Computed values

Calculations on P on the Se site (3-fold site) in a sheet of Ta₂PtS₂Se₄ (12.5% P) with r²SCAN yield a height between the outermost atoms of 3.650 Å, a mean distance from the doped site to its 3 nearest neighbours of 2.480 Å and a change in area per atom of -1.224 %. With GGA-PBEsol, we obtain for a neutral Ge-site vacancy in a sheet of NbGeTe₄ (36-atom cell) a height between the outermost atoms of 7.404 Å, a mean outward shift of the defect site's first shell of neighbours of -0.025 Å and a largest shift of a host atom of 0.256 Å. Calculations on Al on the Sn site (site 2 of 4) in a sheet of Sn₄HfSSe₉ (12.5% Al) with r²SCAN yield a height between the outermost atoms of 3.356 Å, a mean distance from the doped site to its 6 nearest neighbours of 2.580 Å and a change in area per atom of -1.749 %. With r²SCAN, we obtain for Cl on the S site (next to 2 Hf and 1 Zr) in a sheet of TiZrHfS₆ (3.33% Cl) a height between the outermost atoms of 2.958 Å, a mean distance from the doped site to its 3 nearest neighbours of 2.730 Å and a change in area per atom of 0.353 %. With r²SCAN, we obtain for a neutral Zr-site vacancy (next to 5 Se and 1 Te) in a sheet of ordered ZrSe₁.₅Te₀.₅ (24-atom cell) a height between the outermost atoms of 3.773 Å, a mean outward shift of the defect site's first shell of neighbours of 0.186 Å and a largest shift of a host atom of 0.946 Å. With HSE, we obtain for a neutral S-site vacancy (6-fold site) in a sheet of Bi₂CaS₄ (28-atom cell) a height between the outermost atoms of 9.830 Å, a mean outward shift of the defect site's first shell of neighbours of -0.041 Å and a largest shift of a host atom of 0.231 Å. With HSE, we obtain for Ti on the Hf site in a sheet of hafnium(IV) sulfide (HfS₂) (25% Ti) a height between the outermost atoms of 2.908 Å, a mean distance from the doped site to its 6 nearest neighbours of 2.450 Å and a change in area per atom of -2.985 %.